Computed values

the Pt-Li-Au compound PtLiAu₂ (space group No. 10) was studied in MACE-MPA-0 (machine-learned potential), where its compression modulus equals 114 GPa.
Within LDA, ordered W₀.₂₅Mo₀.₇₅C (space group No. 194) is found to have an average volume per atom of 10.2 Å3/atom.
Within PET-OMat-S (machine-learned potential), ordered SnS₀.₅Te₀.₅ (space group No. 166) is found to have an average volume per atom of 28.7 Å3/atom.
Experiment gives unstrained FeAl (Pm-3m) a density of 5.6 g/cm³. Within PBE, B2 iron monoaluminide ((001) in-plane biaxial strain of -2%) is found to have a crystal density of 5.837 g cm⁻³, an average nearest-neighbor distance of 2.484 Å, a shortest center-to-vertex distance in the Fe coordination polyhedron of 2.484 Å, a maximum distance from Fe to its first-shell neighbors of 2.484 Å and a lattice strain perpendicular to the (001) planes of 2.422 %.